Formula; Symmetry; Theory; Atomic volume [Å^3/atom]
cubic URu2Zn20; #227; r2SCAN; 15.2
orthorhombic Ag6Zn5Al; #65; r2SCAN; 15.6
MgNiAl2; Cmcm; r2SCAN; 15.6
Ca4SnBi2; C2/m; r2SCAN+rVV10; 32.8
orthorhombic LaBi2IO8; #65; r2SCAN; 15.9
cubic V6RhGa; #200; r2SCAN; 13.4
triclinic C7H11MnN5O7; #2; r2SCAN+rVV10; 9.4
orthorhombic Ca4PS2; #63; r2SCAN+rVV10; 25.0
MgMnCu4Zn2; P4/mmm; r2SCAN; 13.2
orthorhombic BaCu2SiSe4; #23; r2SCAN+rVV10; 24.8
orthorhombic V2NiPt8; #71; r2SCAN; 14.9
Fe2Al; Immm; r2SCAN; 12.4
tetragonal FeCo2Ir; #123; r2SCAN; 12.3
hexagonal Ti3Nb; #194; r2SCAN; 17.5
rhombohedral Y2ZnTiO6; #146; r2SCAN; 11.9
YNi2Sn; P63/mmc; r2SCAN; 17.6